Calculated properties

With LAK on r2SCAN geometries, we obtain for a Zn atom (bonded to 5 O; to 4 O without the defect; 2.56 Å from the defect) at interstitial H (charge +1; as a hydroxyl; nearest metals Zn at 2.2 Å, Ga at 2.4 Å, Zn at 2.6 Å, Zn at 2.7 Å and In at 2.7 Å) in amorphous InGaZnO4 cooled from the melt at 270 K/ps (remark: such values missed their lab check; a learned potential made the glass) a zinc-67 quadrupolar coupling C_Q of 12.1 MHz.